DFT results

Calculations on the gas-phase ligand exchange ZrCl4 + SiH2I2 → ZrCl3I + SiH2ClI with transition-state theory with Eckart tunneling on CCSD(T)//ωB97X-D3(BJ) (remark: not checked against measurements; its basis overbinds saddles with such heavy atoms, so the barrier is probably too low) yield a log10 of the rate constant in cm³ molecule⁻¹ s⁻¹ (100 °C, high-pressure limit) of -25.9, a log10 of the rate constant in cm³ molecule⁻¹ s⁻¹ (200 °C, high-pressure limit) of -23.6, a log10 of the rate constant in cm³ molecule⁻¹ s⁻¹ (300 °C, high-pressure limit) of -22.0 and a log10 of the rate constant in cm³ molecule⁻¹ s⁻¹ (400 °C, high-pressure limit) of -20.9.
With RPBE//rev-vdW-DF2, we obtain for the reaction SiCl4* → SiCl3* + Cl* on Si-terminated PtSi(011) (axes b < a < c) (remark: not checked against measurements) a reaction energy (each species adsorbed separately) of -1.35 eV.